According to r2SCAN+D3(BJ), a two-dimensional crystal of TeSe<sub>2</sub> in C2 (thickness 1 layer) has a cleavage energy of 0.35 J/m2.